DFT results

Task: estimate the PET-OMat-S (machine-learned potential) result for the (11-20) surface of PbSnSSe (R3m) (6.3 Å film).
Answer: surface energy 0.4 J/m2